Simulation summary

## CsLi2Al3O6 (P21/m), ISPIN = 1
r²SCAN results
ΔH_f: -2.76 eV per atom